orthorhombic B2 Mo1 Ti1 [Amm2], (111) slab, slab: large; the study of adsorption in BEEF-vdW (on RPBE's structures); BEEF-vdW error estimate for E_ads(Cl): 0.17 eV